DFT results

hafnium trisulfide (HfS3) (P21/m), Lu-for-Hf substitution (Lu(Hf)), substitution level 1/8 by rVV10 (remark: doubtful) => substitution energy E_sub 0.49 eV
TaW2MoS8 (Cm), P substituting for S (site 1 of 8), 1 in 32 by GFN1-xTB (tight binding) => electronic DOS in a window of about ±0.4 eV centered on the Fermi energy 0.488 states/eV per atom
Cu2FePt (P4mm), (1 1 0) facet, slab thickness = 5.7 Å by DFT (PBEsol) => electronic DOS in a window of about ±0.2 eV centered on the Fermi energy 0.683 states/eV per atom, spin polarisation near the Fermi level -40.76 %, maximum spin magnetic moment on a single atom 3.040 μ_B
BBiCaS4 (C2/m), nanosheet, 2 ML by DFT (LDA) => ionization potential 6.16 eV
AgS2Y (P3m1), Zn-for-Ag substitution (Zn(Ag)), substitution level 1/9 by MACE-MPA-0+D3(BJ) (machine-learned potential) => substitution energy E_sub -0.17 eV
Ni5As2 (Ibam), (110) surface, 10.3 Å film by SevenNet-0 (machine-learned potential) => surface energy 1.03 J m⁻²
Ga2NSc6 (Fm-3m), (1 1 1) facet, slab thickness = 5.0 Å by HSEsol (remark: doubtful: it includes the strain energy of another functional's geometry) => surface energy 1.44 J m⁻²
LaRuNiGa2 (P4/nmm), (100) surface, 4.3 Å film by DFT (PBEsol) => surface energy 1.18 J m⁻²
AuPt3 (Pm-3m) by MACE-MPA-0 (machine-learned potential) => Voigt–Reuss–Hill shear modulus 47.66 GPa, Young's modulus (Voigt–Reuss–Hill average) 132.9 GPa, enthalpy of mixing ΔH_mix with respect to pure Fm-3m platinum and Fm-3m gold 71.06 meV atom⁻¹, polycrystalline Poisson's ratio ν (Hill average) 0.394, polycrystalline longitudinal sound velocity 3.677 km s⁻¹, polycrystalline transverse sound velocity 1.538 km s⁻¹
CuInMg2S4 (I-42m), (1 0 0) facet, slab thickness = 11.2 Å by DFT (PBEsol) => calculated VBM–CBM gap 1.16 eV
zinc telluride (ZnTe), Ca-for-Zn substitution (Ca(Zn)), substitution level 1/16 by evGW0@r2SCAN => calculated widest band gap in the vicinity of the Fermi level 2.448 eV, calculated HOMO-LUMO gap 2.448 eV [measured: undoped ZnTe (F-43m): band gap = 2.26 eV (bulk)]
Cs4O4Pt (C2/m), (0 1 0) facet, slab thickness = 9.9 Å by hybrid DFT (HSE06) => calculated VBM–CBM gap 0.30 eV